Calculated properties

| compound | case | method | remark | solid-to-gas enthalpy change at 298 K [kJ/mol] |
|---|---|---|---|---|
| the sublimation 1/2 In2(C8H18As)2(Et)4(s) → InAsC12H28(g) (C8H18As has SMILES CC(C)(C)[As-]C(C)(C)C) | molecular crystal, space group P2/c, 2 formula units per primitive cell | rev-vdW-DF2 | this method missed its lab check on differences between like compounds; this functional's sublimation energies depend on the pseudopotentials | 161.8 |
| sublimation Hf2(C6H15NSi)2(NMe2)4(s) → Hf2(C6H15NSi)2(NMe2)4(g) (C6H15NSi has SMILES CC(C)(C)[Si](C)(C)[N-2]) | molecular crystal, sp. gr. P21/c, Z(primitive) = 2 | r²SCAN+rVV10//rev-vdW-DF2 | the same calculation in rev-vdW-DF2 missed its lab check on differences between like compounds | 159.2 |
| solid Pt(C9H5F5NO)2 (C9H5F5NO has SMILES [O-]C(=Cc1ccccn1)C(F)(F)C(F)(F)F) | molecular solid in P21/c, primitive cell of 2 formula units, assumed to pack like the corresponding palladium compound | rev-vdW-DF2 | this method missed its lab check on differences between like compounds; this functional's sublimation energies depend on the pseudopotentials | 152.2 |